Computed values

## α-cristobalite SiO2(101) with 4.9 single silanols per nm², band of the skeletal bend at CH bonded to two C and Hf (the lower in wavenumber of 2 such; 2 modes per cell) at the reacting site before the step O-Hf(C5H5)(NMe2)(OH)* + H2O → O-Hf(C5H5)(OH)2* + HNMe2 (earlier: HfCp(NMe2)3 binds at O-H and loses NMe2 as HNMe2, then H2O replaces the grafted group's NMe2 with OH, releasing HNMe2), 1.6 nm² cell
PBEsol results
remark: not checked against measurements
IR intensity per cell with the field normal to the surface: 1.7 km/mol